With rev-vdW-DF2, we obtain for Mo((CH3)3CN)2(CH3)Cl adsorbed on Mo(110) (remark: a ligand is bound by another atom than usual) a shortest bond between an Mo atom of the adsorbate and an Mo atom of the surface of 2.49 Å, a closest C(ads)–Mo(surf) contact of 2.33 Å, a closest H(ads)–Mo(surf) contact of 2.03 Å, a closest N(ads)–Mo(surf) contact of 2.06 Å, a closest Cl(ads)–Mo(surf) contact of 2.63 Å and a longest intra-adsorbate Mo-C bond length of 2.67 Å.